Calculated properties

We ran derived from the RPA on formation and cohesion (on r²SCAN's orbitals) on indium(III) antimonide-IV in Cmcm, #63 and found that its RPA formation energy of the compound per In atom is -0.07 eV.